Simulation summary

ScIn₃O₆ (R32); PBEsol (remark: doubtful); directional harmonic mean hole mass ⟨1/mh*⟩⁻¹: 1.882 m_0
CoAl₆(001) (C2/m), 6.3 Å film; r2SCAN; electron work function: 4.11 eV
ZrO₂(100) (P4₂/nmc), 7.2 Å film; PBEsol; E_vac − E_CBM: 2.46 eV; vs measured: ZrO2 (phase not stated): electron affinity = 2.07 eV
Ti4C2TeSe3 (Amm2); optB88-vdW; formation energy referenced to the I4/mmm phases of Ti₂CTe₂ and Ti₂CSe₂: -5.480 meV per atom
orthorhombic LiO₂(001), 3.9 Å film; PBE; calculated VBM–CBM gap: 0.00 eV
ordered AlP₀.₅As₀.₅(100) (Pmn2₁), 3.9 Å film; WC; E_vac − E_CBM: 3.78 eV
2H-GaAs, Fe on the Ga site, 25% Fe; HSE06 (remark: doubtful: the moment doesn't fit the electron count, so bands are partly filled on this k-mesh); calculated occupied-unoccupied gap: 0.000 eV; cell spin magnetic moment: 3.866 Bohr magnetons; maximum site-projected spin moment: 3.456 Bohr magnetons
WSSe (R3m); LDA; electron band mass: 0.48 m_0
Mo₃Ni(111) (Pm-3m), 6.6 Å film; PBE (remark: doubtful: it includes the strain energy of another functional's geometry); specific surface energy: 2.57 J/m2
Na₂LaLuS₄ (C2/m); PET-OMat-S+D3(BJ) (machine-learned potential); cell volume per atom: 22.7 Å³ per atom
Pb4S3O, sheet; PBEsol (remark: doubtful: it includes the strain energy of another functional's geometry); formation energy: -0.38 eV per atom
Co₆NiPtSi₈ (R3); MACE-MPA-0 (machine-learned potential); formation energy: -0.55 eV per atom